SrCaSn2O6 [P4/mmm]; vdW-DF-cx; atomic volume: 14 Å3/atom
WO3 [Pm-3m], -1% uniaxial strain along [110]; DFT (r2SCAN) (remark: without LO-TO splitting); maximum zone-center phonon frequency (no LO-TO splitting): 606 cm-1
rhombohedral Zn$_{2}$HfSnO$_{6}$ [R3, No. 146]; DFT (PBEsol) (remark: doubtful); harmonic mean of the directional hole effective masses: 3.917 m_0
Ta2Si3C2Ge3 [R3m]; DFT-LDA; electronic density of states near the Fermi level (within about 0.2 eV): 0.534 states/eV per atom
monoclinic SnVS$_{4}$ [P2/m], +1.5% isotropic strain within the (100) plane; DFT-LDA (remark: not the ground state); net magnetic moment μ: 0.0 Bohr magnetons per atom
rhombohedral ordered Hg$_{0.5}$Zn$_{0.5}$Te [R3m]; DFT (PBEsol); C44: 16.14 GPa; Voigt-Reuss-Hill Poisson ratio ν$_{VRH}$: 0.326; aggregate compressional wave velocity V$_{P}$: 3.143 km/s; transverse wave speed c$_{T}$ in a polycrystalline solid: 1.596 km/s; Θ$_{D}$ (elastic): 169.3 K
hexagonal scandium aluminate [P6$_{3}$/mmc]; DFT-LDA; m$_{e}$*: 1.30 m_0
rhombohedral NbSiGeC [R3m]; LAK (remark: doubtful: it includes the strain energy of another functional's geometry); enthalpy of formation: 0.3 eV per atom
WP [P-6m2]; DFT (r2SCAN); enthalpy of formation: -0.4 eV per atom
gamma-cobalt orthosilicate, +1.5% isotropic strain within the (001) plane; DFT (PBE); spin polarization P close to the Fermi level: -99.53 %; maximum local spin moment: 2.544 Bohr magnetons; E$_{strain}$: 4.181 meV atom⁻¹; vs expt.: unstrained Co2SiO4 (Pnma): ordered moment 3.9 μB (for Co, 4.2 K, Co1 (4a) site, neutron diffraction)
rock salt zirconium nitride [Fm-3m], +2% isotropic strain within the (001) plane; PET-OMAD-S (machine-learned potential) (remark: without LO-TO splitting); maximum zone-center phonon frequency (no LO-TO splitting): 507 cm-1
tetragonal AlAuNa$_{2}$Cl$_{6}$ [P4/mmm]; DFT (PBEsol); atomic volume: 25 Å3/atom
monoclinic Co$_{2}$Fe [C2/m]; DFT (PBEsol); atomic volume: 11 Å3/atom
rhombohedral PbBaOS [R3m], -2% strain applied along the [0001] axis; DFT (PBE); lattice parameter along the a axis: 4.142 Å; lattice parameter c: 20.06 Å; density ρ: 6.562 g cm⁻³; nearest-neighbor distance averaged over all atoms: 2.772 Å; distance from lead to the closest atom in its first coordination shell: 2.880 Å; longest center-to-vertex distance in the Pb coordination polyhedron: 2.931 Å
rhombohedral TiMg$_{2}$GeO$_{6}$ [R3], at p = 10 GPa; DFT (PBEsol); harmonic mean of the directional hole effective masses: 1.525 m_0
monoclinic ZrCa$_{2}$TeO$_{6}$ [C2/m]; SevenNet-l3i5 (machine-learned potential) (remark: without LO-TO splitting); maximum zone-center phonon frequency (no LO-TO splitting): 660 cm-1